DFT results

According to HSE06, ordered Si$_{0.5}$Sn$_{0.5}$ in P3m1 (-1% (0001) biaxial strain) has a theoretical band-gap energy of 0.81 eV.